DFT results

* Lu6MnCo9Si2 in P-3m1: DFT (r2SCAN) compression modulus 130 GPa